DFT results

The vacancy–fluorine complex (V_O–F_O) in corundum (Al2O3) (global-minimum configuration found for each charge state) was studied in DD-r2SCAN (remark: the supercell may bias an open shell's anisotropy; not checked against measurements), where its lowest principal value of the elastic dipole (positive if it expands the crystal) (charge 0) equals -1.7 eV, its middle principal value of the elastic dipole (positive if it expands the crystal) (charge 0) equals 3.4 eV and its highest principal value of the elastic dipole (positive if it expands the crystal) (charge 0) equals 17.0 eV. Within r²SCAN, V_O near the a-HfO2/a-In3GaZn2O8 interface (0.4 Å into the amorphous HfO2 from interface 1, at a site bonded to 2 Hf + 1 In + 1 Zn, Fermi level at the VBM of amorphous In3GaZn2O8, against O2 molecules) (remark: one site in one model; includes a wider rearrangement of the stack; not converged with the cell's size; a lower structure may be missing; not checked against measurements) is found to have a formation energy (charge +2) of 1.70 eV. a free-standing (0001) film of 8 cation layers cut from layered hexagonal (P63/mmc) GaN (indexed on a 3.3 × 3.3 × 4.7 Å cell, bare) was studied in r2SCAN+rVV10 (remark: not checked against measurements), where its mean cation Bader charge in cation layer 1 (counted from the surface, mean of both faces) equals 1.62 e, its mean cation Bader charge in cation layer 2 (counted from the surface, mean of both faces) equals 1.67 e, its mean cation Bader charge in cation layer 3 (counted from the surface, mean of both faces) equals 1.67 e and its mean cation Bader charge in cation layer 4 (counted from the surface, mean of both faces) equals 1.67 e. Within rev-vdW-DF2, Mo8P5 (space group Pm) is found to have a shortest Mo-Mo distance of 2.889 Å, a shortest Mo-P distance of 2.353 Å and a shortest P-P distance of 3.174 Å. Within PBEsol on HSE06 geometries, interstitial O (charge -2; 0.8 Å into the amorphous HfO2 from the SiO2/HfO2 interface nearest the channel's lower face; nearest its centre are O at 0.0 Å, Hf at 2.0 Å and Hf at 2.1 Å) in a stack of HfO2 on Si(110) with an interfacial SiO2 layer (remark: atoms' shifts narrowly missed their lab check; one small model of the interface; includes a wider rearrangement of the stack) is found to have an initial-state O 1s binding-energy shift caused by the defect (one atom 2.8 Å from the defect's centre) of -0.35 eV, an initial-state O 1s binding-energy shift caused by the defect (one atom 2.9 Å from the defect's centre) of -0.92 eV, an initial-state O 1s binding-energy shift caused by the defect (one atom 3.0 Å from the defect's centre) of -0.38 eV, an initial-state O 1s binding-energy shift caused by the defect (one atom 3.2 Å from the defect's centre, the lower in value of 2 sorts there) of -0.46 eV, an initial-state O 1s binding-energy shift caused by the defect (one atom 3.2 Å from the defect's centre, the higher in value of 2 sorts there) of -0.36 eV and an initial-state Hf 4f binding-energy shift caused by the defect (one atom 3.2 Å from the defect's centre) of -0.51 eV. tetragonal HfH2 (crystal structure from r2SCAN) was studied in LAK + Boltzmann transport with a constant mean free path (remark: the same calculation in r2SCAN missed its lab check), where its apparent carrier density from the size of the mean Hall coefficient at 295 K equals 1.57 ×10²² cm⁻³ and its Hall mobility at 295 K per nm of mean free path equals 2.16 cm²/(V s). Within rev-vdW-DF2, Zn(C2H5)(dmap) adsorbed on Ni(111) (dmap: 1-dimethylamino-2-propoxide) is found to have a zero-point energy change on adsorption of 0.02 eV, a net Bader charge on the adsorbate of -0.17 e, a work function change on adsorption (one adsorbate per 1.32 nm²) of -1.37 eV and a highest harmonic wavenumber of the adsorbate of 3051 cm-1. Within ωB97M-V//r2SCAN+rVV10, the reaction O-H* + Sn(NMe2)4 → O-Sn(NMe2)3* + HNMe2 (first ligand exchange) on hydroxylated m-HfO2(001) (7.6 bridging OH nm⁻²) (1.06 nm² slab cell) (remark: r2SCAN+rVV10 missed its lab check on barriers; a barrierless path may exist) is found to have an overall barrier (largest rise from any state to a later one, desorption included) of 0.59 eV. AlMe3 adsorbed on bare tetragonal W2N(001), of the β-Mo2N type (coverage 0.68 per nm², intact) was studied in rev-vdW-DF2 (remark: the same calculation in r2SCAN+rVV10 missed its lab check; the surface is metastable, as it has a lower form), where its adsorption energy (against half a free Al2Me6 molecule) equals -2.22 eV. Within transition-state theory on RPBE with r2SCAN+rVV10's prefactor, a single Mo adatom on Zn(1 ML, pseudomorphic)/Cu(100) (remark: not checked against measurements; the adatom is metastable, as it's lower once it enters or rearranges the surface; the adatom is partly embedded, or the surface buckles under it; the added element's arrangement is assumed) is found to have a rate per path of hopping in the easiest direction (25 °C) of 620000 s⁻¹, a rate per path of hopping in the easiest direction (100 °C) of 1.3e+07 s⁻¹, a rate per path of hopping in the easiest direction (250 °C) of 4.1e+08 s⁻¹ and a rate per path of hopping in the easiest direction (400 °C) of 2.7e+09 s⁻¹. The reaction AlMe3 → AlMe2* + Me* (AlMe3 = trimethylaluminium) at a full inhibitor layer of acetic acid (bound by AcOH → C2H3O2* + ½ H2; 7.6 per nm²), less one molecule per cell, on clean (0001) surface of ruthenium (supercell area 1.57 nm², p_gas = 10 Pa) was studied in transition-state theory on rev-vdW-DF2//r2SCAN+rVV10 (remark: not checked against measurements; from a constrained structure, not a true saddle; the top may be a constrained point on the way into the layer; with estimated vibrations), where its Arrhenius activation energy of the reaction from the adsorbed state (250 °C) equals 0.45 eV, its log10 of the rate constant of the reaction from the adsorbed state in s⁻¹ (250 °C) equals 8.8, its log10 of the reverse rate constant in s⁻¹ (250 °C) equals 1.2 and its log10 of the forward rate per site in s⁻¹, ignoring the reverse reaction (250 °C) equals 0.2. Interstitial H next to interstitial O in α-quartz SiO2 (space group P3221) (charge 0, C1 symmetry, local vibrational mode: the 2nd highest of 2, a bend or wag of H across its bond to O, in a phonon gap) was studied in r²SCAN (remark: its lab check passed, but had no case like this), where its isotope shift of the harmonic wavenumber (¹⁸O in place of ¹⁶O at the defect's O) equals -1.5 cm-1. The zinc–nitrogen complex (Zn_i–N_O) in wurtzite ZnO (charge +2, spin 1/2, about C1 symmetry, nucleus: Zn with 3 O at 1.95 to 1.97 Å and 1 N at 2.09 Å, 2.09 Å from the atom with the most spin) was studied in r2SCAN on HSE06 geometries (remark: the isotropic part lacks core polarization), where its isotropic ⁶⁷Zn hyperfine coupling a equals -20.1 MHz and its axial ⁶⁷Zn hyperfine coupling b (A∥ = a + 2b) equals 6.50 MHz. regular Si–Si pair bond in the near-interface region of SiO2 on Si(001) (0.2 Å into the amorphous SiO2 from interface 2, total charge 0, reaction: Si-Si + HCl → Si-Cl + H-Si) was studied in RPBE (remark: one path at one site in one model; an end point may not be fully relaxed; more than one step, with one saddle converged; not checked against measurements), where its forward barrier equals 2.60 eV. Within r²SCAN, Hf0.5Zr0.5O2 in the tetragonal P42/nmc phase with 12.5% yttrium and 12.5% tantalum substitution on the cation sublattice (fully relaxed, single Hf12Zr12Y4Ta4O64 SQS) (remark: not checked against measurements) is found to have a shortest edge of the pseudocubic cell of 5.106 Å, a middle edge of the pseudocubic cell of 5.117 Å and a longest edge of the pseudocubic cell of 5.211 Å. Within r²SCAN, the hydrogen–vacancy complex (H_i–V_In) in bixbyite In2O3 (space group Ia-3) (charge -2, C1 symmetry, local vibrational mode: the 2nd highest of 3, a bend or wag of H across its bond to O) is found to have an isotope shift of the harmonic wavenumber (D in place of the defect's H) of -267.7 cm-1, a harmonic H/D wavenumber ratio (D in place of the defect's H) of 1.374 and an isotope shift of the harmonic wavenumber (¹⁸O in place of ¹⁶O at an O 0.99 Å from the defect's H) of -2.2 cm-1. Within scalar-relativistic MP2, a two-atom system of uncharged Li and V in free space (most stable electronic state found, E = 0 for the dissociated atoms) (remark: not checked against measurements) is found to have an interaction energy (1.3 Å apart) of 5.446 eV, an interaction energy (1.4 Å apart) of 3.949 eV and an interaction energy (1.5 Å apart) of 2.821 eV. self-trapped holes (peroxide, charge state +2) in amorphous In-Ga-O (In:Ga = 3:1) (averaged over sites at the valence band maximum, Fermi level at the CBM, relative to the defect-free film) was studied in HSE (remark: a learned potential made the glass; not checked against measurements, and a related check on crystals missed), where its formation energy (charge +2) equals 2.32 eV. An O atom (neighbours Ga at 1.93 Å (which has 5 O), Ga at 1.97 Å (4 O), Ga at 1.99 Å (5 O); 2.79 Å from the defect) at an O vacancy (charge +1; the missing O was bonded to 3 Ga; nearest metals Ga at 1.7 Å, Ga at 1.9 Å, Ga at 2.5 Å, Ga at 3.0 Å and Ga at 3.5 Å) in amorphous Ga2O3 was studied in HSE06 on r2SCAN geometries (remark: not checked against measurements; a learned potential made the glass; this form is never the stable one in HSE06), where its isotropic ¹⁷O hyperfine coupling equals -45.9 MHz, its principal ¹⁷O hyperfine value (smallest in size) equals -35.5 MHz, its principal ¹⁷O hyperfine value (middle in size) equals -35.6 MHz and its principal ¹⁷O hyperfine value (largest in size) equals -66.7 MHz. the gas-phase reaction Nb(OiPr)5 → Nb(OH)(OiPr)4 + propene was studied in ωB97M(2)//PBE0-D3(BJ) (remark: not checked against measurements), where its reaction enthalpy at 298 K equals 70.5 kJ/mol. An In atom (bonded to 5 O; 2.95 Å from the defect) at an O vacancy holding one H (charge -1; as H on metal; the missing O was bonded to 3 In; nearest metals In at 2.1 Å, In at 2.1 Å, In at 2.2 Å, Ga at 3.3 Å and In at 3.3 Å) in amorphous In-Ga-Zn-O (In:Ga:Zn = 2:1:2) was studied in LAK on r2SCAN geometries (remark: such values missed their lab check, which had only other elements; a learned potential made the glass; metals trap two of the electrons, and in HSE06 such forms are almost never as stable as charge +1), where its quadrupole coupling C_Q of ¹¹⁵In equals 150 MHz. An O atom (bonded to 3 Ga at 1.88 to 1.90 Å) in amorphous In-Ga-Zn oxide (In:Ga:Zn = 1:2:1) (defect-free, quenched sample 4) was studied in LAK on r2SCAN geometries (remark: such values missed their lab check; a learned potential made the glass), where its quadrupole coupling C_Q of ¹⁷O equals 4.37 MHz. SiH2Cl on a tetragonal MoSi2(110) surface terminated by both Mo and Si atoms was studied in rev-vdW-DF2 (remark: this method missed its lab check), where its formation energy (against SiH4(g), HCl(g) and H2(g)) equals -2.00 eV. Within r2SCAN+rVV10, a freestanding (100)-oriented rutile GeO2 (P42/mnm) film 6 cation layers thick (without adsorbed species) (remark: not checked against measurements; the k-mesh can miss a band edge) is found to have an electron affinity (from the bulk band edge, mean of both faces) of 6.18 eV.